At the vdW-DF3-opt2 level, Ag2CuIn intermetallic (P4/mmm) shows a density of states within about 0.2 eV of the Fermi level of 0.291 states/eV per atom and a mean Fermi velocity of 11.56 10⁵ m/s. According to DFT (PBEsol), VP (I41md) has a calculated band gap of 0.00 eV.